PBEsol gives tetragonal Ag1 Mo4 Ta1 W2 (P4/mmm) a volume of 15.9 Å³/atom.
r²SCAN gives monoclinic Li2 Mg1 Se3 Sn1 Te1 (Cm) an average of the 4 shortest interatomic distances from the Li site of 2.592 Å.
PBEsol predicts that monoclinic Ba1 Sn1 Zn1 (C2/m) (remark: doubtful) has a λe-ph of 0.147 and an electron MFP at 300 K of 20.88 nm.
r²SCAN gives tetragonal Ir2 Pt1 (I4/mmm) a theoretical Eg of 0.00 eV.
r²SCAN gives tetragonal Si1 Ta1 (I4₁/amd) a mass density of 11.33 g/cm3, a mean nearest-neighbour distance of 2.679 Å, a length of lattice vector a of 3.788 Å, a cell length c of 8.542 Å and an average of the 12 shortest interatomic distances from the Si site of 2.796 Å.
r²SCAN gives rhombohedral Bi1 Ca2 O6 Sc1 (R3) (shear strain of +1.12% between the [0001] and [112̄0] directions) a static relative permittivity of 16.3.
PET-OMAD-S (machine-learned potential) predicts that tetragonal Ga1 Ir2 Mg1 (P4/mmm) ((100) plane strained biaxially by +1.5%) has a min. optical phonon freq. at Γ (imag. as negative) of 80.76 cm-1.
r²SCAN predicts that rhombohedral In5 N1 P4 (R3m) has a volume of 23.6 Å³/atom.
HSE06 gives cubic Fe1 Mn1 Sn1 V1 (F4̄3m) a volume of 12.8 Å³/atom.
HSE06 predicts that rhombohedral ordered Ca₂NCl₀.₅I₀.₅ (R3̄m) has an enthalpy of formation of -1.43 eV atom⁻¹.
HSE06 gives Cs2AlH5 (P4/mmm) a theoretical Eg of 3.17 eV.
r²SCAN gives RhGeO4 (Cmmm) (+2% uniaxial strain along [010], other dimensions held) (remark: without LO-TO splitting) a highest-frequency Γ mode without LO–TO splitting of 777 cm-1.